DFT results

crystal & space group & measured & theory & theoretical band gap [eV] \\
\hline
Lu$_2$SiO$_5$ & C2/c & Lu2SiO5 (monoclinic C2/c): optical gap 6.19 eV (single crystal, 298 K, Ce-doped, (31-1) plate, linear extrapolation of absorption edge, optical transmission) & DD-RSH-CAM & 7.9 \\